DFT (r2SCAN) gives orthorhombic holmium vanadium boride HoVB4 (space group Pbam) a density of states at the Fermi level of 0.17 per eV per atom.
DFT (r2SCAN) predicts that orthorhombic Au1 Ba1 Ge2 Si1 Sr1 (space group Fmmm) has a compression modulus of 59 GPa.
DFT (r2SCAN) predicts that LaMgNiSi2 (space group I-4m2) has a per-atom electron population of the occupied La(5d) states of 2.4, a centroid of the occupied La 5d PDOS (EF = 0) of -2.50 eV, a per-atom electron population of the occupied La(4f) states of 0.2, a centroid of the occupied La 4f PDOS (EF = 0) of -1.78 eV, a per-atom electron population of the occupied Ni(3d) states of 8.9 and a centroid of the occupied Ni 3d PDOS (EF = 0) of -1.61 eV.
DFT (r2SCAN) predicts that Pd6AuBi (space group Fm-3m) has an E_form of -0.2 eV per atom.
DFT (r2SCAN) predicts that Ba6Sr3Ca2 (space group C2/m) has a density of 2.92 g cm⁻³.
r2SCAN+rVV10 gives monoclinic strontium calcium nitride SrCaN (space group C2/m) a per-atom electron population of the occupied N(2p) states of 4.9 and a centroid of the occupied N 2p PDOS (EF = 0) of -1.95 eV.
r2SCAN+U gives Ca6MoO8 (space group I4/mmm) a first-order pressure coefficient of the electronic gap of -9.3 meV/GPa, a calculated slope of Eg versus the natural logarithm of volume of 1.03 eV, a calculated volume deformation potential of the minimum direct band gap of 0.94 eV, a logarithmic volume derivative of the magnetic moment of 0.06 and a bulk modulus (K) of 111 GPa.
DFT (r2SCAN) predicts that monoclinic intermetallic Mn7Fe3 (space group P2_1) has an average QTAIM charge of Mn of 0.18 e and an average QTAIM charge of Fe of -0.42 e.